Computed values

gaseous GeF3, name: trifluorogermyl radical by ωB97M-V//ωB97X-D3(BJ) -> Ge 4s share of the orbital emptied by vertical ionization 38 %, F 2p share of the orbital emptied by vertical ionization 35 %, Ge 4p share of the orbital emptied by vertical ionization 22 %, share of the orbital emptied by vertical ionization that lies outside the free atoms' occupied shells 5 %, root-mean-square radius of the orbital emptied by vertical ionization 1.5 Å
gaseous GeF(OH), name: fluoro(hydroxo)germanium by ωB97M-V//ωB97X-D3(BJ) -> Ge 4s share of the orbital emptied by vertical ionization 36 %, O 2p share of the orbital emptied by vertical ionization 23 %, Ge 4p share of the orbital emptied by vertical ionization 21 %, F 2p share of the orbital emptied by vertical ionization 14 %, root-mean-square radius of the orbital emptied by vertical ionization 1.6 Å